Calculated properties

1. KCaSbI6(11-20) (P312, no. 149), d_slab = 11.8 Å: PBEsol CBM depth below vacuum 4.3 eV